[LAK on r²SCAN geometries] a-InGaZnO (In:Ga:Zn = 1:4:1), O atom (bonded to 3 Ga at 1.84 to 2.00 Å), defect-free quenched configuration #3 (remark: such values missed their lab check; a learned potential made the glass): quadrupole coupling C_Q of ¹⁷O = 4.98 MHz
[HSE06 on r²SCAN geometries] amorphous oxide of In and Ga in the atomic ratio 3:1, O atom (bonded to 3 In and 1 Ga; 2.84 Å from the defect) at an O vacancy (charge 0; the missing O was bonded to 3 In and 1 Ga; nearest metals In at 1.7 Å, In at 2.0 Å, Ga at 2.4 Å, In at 2.7 Å and In at 3.6 Å) (remark: such values missed their lab check; a learned potential made the glass; the sign means little, as η is near 1): quadrupole coupling C_Q of ¹⁷O = 2.49 MHz
[LAK on r²SCAN geometries] amorphous oxide of In and Zn in the atomic ratio 1:2, O atom (bonded to 2 In and 2 Zn; 3.64 Å from the defect) at interstitial H (charge +1; as a hydroxyl; nearest metals In at 2.5 Å, In at 2.5 Å, In at 2.6 Å, In at 2.7 Å and In at 3.5 Å) (remark: such values missed their lab check; a learned potential made the glass; includes a lasting rearrangement of the glass): quadrupole coupling C_Q of ¹⁷O = 1.83 MHz
[r²SCAN] a-InGaZnO (In:Ga:Zn = 3:1:1), O atom (bonded to 3 In and 1 Zn; 2.94 Å from the defect) at an O vacancy holding one H (charge -1; as H on metal; the missing O was bonded to 2 In and 2 Zn; nearest metals Zn at 1.9 Å, In at 2.2 Å, In at 2.3 Å, Zn at 2.3 Å and Zn at 3.0 Å) (remark: such values missed their lab check; a learned potential made the glass; it may ionize in a larger cell; metals trap two of the electrons, and in HSE06 such forms are almost never as stable as charge +1): quadrupole coupling C_Q of ¹⁷O = -2.32 MHz, field-gradient asymmetry η = 0.64
[r²SCAN with semicore states] amorphous In-Ga oxide (In:Ga = 2:1), O atom (bonded to 1 In and 2 Ga at 1.83 to 2.15 Å) (the higher in coupling of 2 such), defect-free, quenched sample 7 (remark: such values missed their lab check; a learned potential made the glass): quadrupole coupling C_Q of ¹⁷O = 5.00 MHz
[LAK on r²SCAN geometries] a-InGaZnO (In:Ga:Zn = 4:1:1), O atom (bonded to 3 In and 2 Zn at 2.18 to 2.34 Å), defect-free quenched configuration #6 (remark: such values missed their lab check; a learned potential made the glass; the sign means little, as η is near 1): quadrupole coupling C_Q of ¹⁷O = -2.08 MHz
[r²SCAN] amorphous oxide of In and Ga in the atomic ratio 1:5, O atom (bonded to 3 Ga; 2.92 Å from the defect) at an O vacancy (charge 0; the missing O was bonded to 1 In and 2 Ga; nearest metals Ga at 1.6 Å, Ga at 2.1 Å, In at 2.2 Å, Ga at 3.0 Å and Ga at 3.3 Å) (remark: such values missed their lab check; a learned potential made the glass): quadrupole coupling C_Q of ¹⁷O = 4.80 MHz, field-gradient asymmetry η = 0.34
[LAK on r²SCAN geometries] amorphous oxide of In and Zn in the atomic ratio 1:1, O atom (bonded to 2 In and 2 Zn; 3.63 Å from the defect) at an O vacancy (charge 0; the missing O was bonded to 3 In and 1 Zn; nearest metals Zn at 1.6 Å, In at 2.0 Å, In at 2.0 Å, In at 2.9 Å and In at 3.1 Å) (remark: such values missed their lab check; a learned potential made the glass): quadrupole coupling C_Q of ¹⁷O = 1.82 MHz